First-principles data

We ran optB88-vdW//rev-vdW-DF2 on the reaction CH3C(O)CHC(CH2)O* → CH2C(O)CHC(CH2)O* + H* on Ir(100) (remark: not checked against measurements) and found that its reaction energy (each species adsorbed separately) is -0.43 eV.

When the reaction Al(CH3CH(CH2)CH3)2(iPr-amd)* → Al(CH3CH(CH2)CH3)2* + iPr-amd* on Al-terminated Ni2Al3(10-11) (iPr-amd: N,N'-diisopropylacetamidinate) is calculated with RPBE//rev-vdW-DF2 (remark: this method puts whole depositions too far uphill), the reaction energy (each species adsorbed separately) is -1.38 eV.

When the reaction SiH3* → SiH2* + H* (decomposition of an adsorbed fragment; the group's H moves to a surface Ga atom that is two bonds from its site, and its Si atom bonds to a surface As atom that is three or more bonds from its site) at two bonded surface atoms (Ga-SiH3 and As-H) on GaAs (110) surface, otherwise clean (surface cell area 1.35 nm²) is calculated with RPBE//r²SCAN+rVV10 (remark: not checked against measurements), the reaction energy is 0.33 eV and the reaction energy (to the product, at the best site found) is 0.19 eV.

We ran r²SCAN+rVV10//rev-vdW-DF2 on the reaction AlCpI2* → AlCpI* + I* on Al/Cu-terminated θ-CuAl2(101) (remark: this method puts whole depositions too far uphill) and found that its reaction energy (each species adsorbed separately) is -0.07 eV.

We ran RPBE//r²SCAN+rVV10 on the etch step *RuCl2 + *Cl → RuCl3(g) (the Ru is an adatom, and takes Cl from the terrace) on Ru(10-10) at a terrace loading of 1.1 Cl/nm² (surface unit cell of 0.92 nm²) (remark: not checked against measurements; its electronic state is in doubt; r2SCAN+rVV10's magnetism here may be an artefact; the open-shell product is less sure) and found that its reaction energy (to the separated products) is 5.39 eV and its desorption energy of the gaseous product is 4.93 eV.

When the dissociation of adsorbed Si3H8 into adsorbed SiH3SiH2 and SiH3 on the Co/Si-terminated CoSi(100) surface bearing 3.4 CO per nm² (1.17 nm² surface supercell) is calculated with rev-vdW-DF2 (remark: not checked against measurements; it may split as it lands), the reaction energy (each species adsorbed separately) is -1.59 eV.

When the reaction H2* → 2 H* on Si-terminated TaSi2(10-12) precovered with 11.8 Si per nm² (1.53 nm² cell) is calculated with r²SCAN+rVV10//rev-vdW-DF2 (remark: not checked against measurements), the reaction energy (each species adsorbed separately) is -1.33 eV.

We ran rev-vdW-DF2 on the surface reaction CHCHCCH(O)CH2CH2CC(ads) + O(ads) → CHCHCCH(O)CH2CHCC(ads) + OH(ads) on Rh(100) (remark: not checked against measurements) and found that its reaction energy (each species adsorbed separately) is 0.55 eV.

When the surface reaction Al(CH3CH(CH2)CH3)3Cl(ads) → Al(CH3CH(CH2)CH3)3(ads) + Cl(ads) on NiAl(100) with Al termination is calculated with optB88-vdW//rev-vdW-DF2 (remark: this method puts whole depositions too far uphill), the reaction energy (each species adsorbed separately) is -0.28 eV.

We ran optB88-vdW//rev-vdW-DF2 on the reaction cyclo[CH2CH2CH2CHCH]* → cyclo[CH2CH2CHCHCH]* + H* on Si-terminated ZrSi2(021) (axes c < a < b) (remark: not checked against measurements) and found that its reaction energy (each species adsorbed separately) is 0.02 eV.

When *SiF₂I₂ → *SiFI₂ + *F on Mo₅Si₃(110) (Si-terminated) is calculated with rev-vdW-DF2 (remark: not checked against measurements), the reaction energy (each species adsorbed separately) is -0.90 eV.

We ran r²SCAN+rVV10//rev-vdW-DF2 on *H2O + *Cl → *HCl + *OH on the mixed Si/Ti-terminated Ti5Si3(0001) surface (remark: not checked against measurements; run without spin, with rev-vdW-DF2's change with spin added; the program warned about an electronic state) and found that its reaction energy (each species adsorbed separately) is 0.96 eV.

We ran RPBE//r²SCAN+rVV10 on the etch step *HfF2 + HF(g) → *HfF2-F + H (on 1 O), where F is shared with Hf (HF splitting its H-F bond; once the site has reacted with 2 HF) on bare (001) surface of monoclinic HfO2 (surface unit cell of 1.06 nm²) (remark: not checked against measurements; the product is barely a minimum; the surface is metastable, as it has a lower form) and found that its reaction energy (from the separated reactants to the product) is 0.06 eV.

We ran rev-vdW-DF2 on r²SCAN+rVV10 geometries on the reaction Si-C + HBr → Si-Br + H-C of one molecule with one Si-C bond in amorphous hydrogenated silicon carbide (a-SiC:H) containing 42 at.% hydrogen (Si40C44H60 model) (single 1.88 Å Si–C bond, a low-TS choice, attacked Si linked to 3 C and 1 Si, leaving C linked to 2 H and 2 Si at angles of 111°, 111° and 112° to the bond) (remark: the same calculation in r2SCAN+rVV10 missed its lab check on reaction energies; the glass is a bond-switching model) and found that its reaction energy (from the free gas and the empty glass, negative if favourable) is -0.65 eV.

We ran rev-vdW-DF2 on the surface reaction ZrCl4* + AlCl3* → AlCl4* + ZrCl3* on an Al-terminated (110) slab of D0_23 ZrAl3 (remark: this method puts whole depositions too far uphill) and found that its reaction energy (each species adsorbed separately) is 0.89 eV.

When the reaction Al(CH3)3(g) → Al(CH3)2* + CH3* (dissociative adsorption; the two halves go to neighbouring atoms of two dimers in one row) at whichever two nearby dimer atoms give the lowest path (bare Si and bare Si) on clean 2×1-reconstructed Si(001) (2.36 nm² surface cell) is calculated with rev-vdW-DF2//r²SCAN+rVV10 (remark: not checked against measurements; a state with two lone dangling bonds may have a lower, spin-polarized form), the reaction energy (from the separated reactants to the product) is -2.17 eV.